r2SCAN+rVV10 gives amorphous Si58Al33B9 oxide (remark: a learned potential made the glass) a phonon heat capacity Cv(100 K) in the harmonic approximation of 0.260 J g⁻¹ K⁻¹, a phonon heat capacity Cv(150 K) in the harmonic approximation of 0.419 J g⁻¹ K⁻¹, a phonon heat capacity Cv(200 K) in the harmonic approximation of 0.554 J g⁻¹ K⁻¹, a phonon heat capacity Cv(250 K) in the harmonic approximation of 0.667 J g⁻¹ K⁻¹, a phonon heat capacity Cv(300 K) in the harmonic approximation of 0.762 J g⁻¹ K⁻¹ and a phonon heat capacity Cv(400 K) in the harmonic approximation of 0.904 J g⁻¹ K⁻¹.
r2SCAN+rVV10 predicts that amorphous Si87Mg13 oxynitride with 58% N (remark: a learned potential made the glass) has a phonon heat capacity Cv(100 K) in the harmonic approximation of 0.204 J g⁻¹ K⁻¹, a phonon heat capacity Cv(150 K) in the harmonic approximation of 0.361 J g⁻¹ K⁻¹, a phonon heat capacity Cv(200 K) in the harmonic approximation of 0.501 J g⁻¹ K⁻¹, a phonon heat capacity Cv(250 K) in the harmonic approximation of 0.621 J g⁻¹ K⁻¹, a phonon heat capacity Cv(300 K) in the harmonic approximation of 0.722 J g⁻¹ K⁻¹ and a phonon heat capacity Cv(400 K) in the harmonic approximation of 0.873 J g⁻¹ K⁻¹.
r2SCAN+rVV10 predicts that a-Si24.8K12.2Mg3.7O59.3 (remark: a learned potential made the glass; the cells have voids) has a phonon heat capacity Cv(500 K) in the harmonic approximation of 0.926 J g⁻¹ K⁻¹ and a phonon heat capacity Cv(600 K) in the harmonic approximation of 0.976 J g⁻¹ K⁻¹.
r2SCAN+rVV10 gives amorphous Hf60Al20Zr14Si6 oxynitride with 49% N (remark: a learned potential made the glass) a phonon heat capacity Cv(100 K) in the harmonic approximation of 0.122 J g⁻¹ K⁻¹, a phonon heat capacity Cv(150 K) in the harmonic approximation of 0.184 J g⁻¹ K⁻¹, a phonon heat capacity Cv(200 K) in the harmonic approximation of 0.234 J g⁻¹ K⁻¹, a phonon heat capacity Cv(250 K) in the harmonic approximation of 0.274 J g⁻¹ K⁻¹, a phonon heat capacity Cv(300 K) in the harmonic approximation of 0.304 J g⁻¹ K⁻¹ and a phonon heat capacity Cv(400 K) in the harmonic approximation of 0.344 J g⁻¹ K⁻¹.